Computed values

tetragonal Co3AuAl4 (P4/mmm) by r2SCAN -> L* 70, CIELAB a* -4, color parameter b* -4, C* 6
orthorhombic Mg5IrAu2 (Pbam) by r2SCAN -> product of resistivity and electron mean free path along the least favourable axis 26.7 ×10⁻¹⁶ Ω m²
tetragonal BaIn4 (I4/mmm) by r2SCAN -> reflectance at a wavelength of 450 nm 66 %, reflectance at a wavelength of 550 nm 61 %, reflectance at a wavelength of 633 nm 59 %, reflectance at a wavelength of 650 nm 58 %
YCoSn (Pnma) by r2SCAN -> nearest-neighbour Co–Sn distance 2.65 Å, nearest-neighbour Y–Co distance 2.98 Å
triclinic Y5Co2O12 (P1) by r2SCAN+U -> elastic constant C44 78.4 GPa, elastic constant C55 64.1 GPa, elastic constant C66 78.5 GPa, elastic constant C14 3.2 GPa, elastic constant C15 0.3 GPa, elastic constant C16 -0.1 GPa
tetragonal CuZrF6 (I4/mmm) by r2SCAN+U -> average net Bader charge per Cu atom 1.54 e, average net Bader charge per Zr atom 2.91 e, average net Bader charge per F atom -0.74 e
hexagonal Ta2S3 (P6322) by HSE06 -> theoretical minimum vertical gap between the valence and conduction bands 1.00 eV
orthorhombic Ti2NbPt3 (Imma) by r2SCAN -> plasma frequency 4.78 eV, rms electron group velocity at EF 4.52 ×10⁵ m/s, ρλ 10.7 ×10⁻¹⁶ Ω m², ħω_p,min 4.08 eV, maximum plasma energy ħω_p 5.59 eV, ρλ along the most favorable axis 8.12 ×10⁻¹⁶ Ω m²